DFT results

reaction Ni(CH2CHCH2)(Cp)* → Ni(CH2CHCH2)* + (Cp)* on Ni/Si-terminated NiSi(111) precovered with 2.6 H per nm², A = 1.16 nm² / RPBE//rev-vdW-DF2 (remark: the barrier may be too high, as the path starts above the reactants' lowest state; the layer rearranges into a higher form than its reference, and a lower one may exist; the clean surface was searched harder than the layer; DFT didn't follow the whole path; the clean surface's value is doubtful) / E_TS(covered) − E_TS(clean), both relative to the gas phase 0.94 eV
the reaction Ni(iPr-amd)2* → Ni(iPr-amd)* + iPr-amd* on Al/Ni-terminated NiAl(110) precovered with 7.3 CH3 per nm², 1.64 nm² cell, iPr-amd: N,N'-diisopropylacetamidinate / optB88-vdW//rev-vdW-DF2 (remark: the same calculation in rev-vdW-DF2 missed its lab check on clean surfaces' barriers; the barrier may be too high, as the path starts above the reactants' lowest state; the clean surface was searched harder than the layer; only an estimate, as no saddle converged; it binds differently on the clean surface) / E_TS(covered) − E_TS(clean), both relative to the gas phase 3.47 eV
reaction H2* + Cl* → HCl* + H* on Si-terminated tetragonal WSi2(112) precovered with 8.0 Cl per nm², A = 1.24 nm² / RPBE//rev-vdW-DF2 (remark: the layer has a lower arrangement that the search missed; the barrier may be too high, as the path starts above the reactants' lowest state; the surface itself rearranges; may include a further rebuilding of the surface; DFT didn't follow the whole path) / E_TS(covered) − E_TS(clean), both relative to the gas phase 1.82 eV
Ru(dmbd)(CO)3* → Ru(CH3C(CH)C(CH2)CH3)(CO)3* + H* on Ru(10-15) + 5.9 CO/nm², 1.69 nm² cell, dmbd: 2,3-dimethylbutadiene / r2SCAN+rVV10//rev-vdW-DF2 (remark: the same calculation in rev-vdW-DF2 missed its lab check on clean surfaces' barriers; the clean surface was searched harder than the layer) / E_TS(covered) − E_TS(clean), both relative to the gas phase 0.57 eV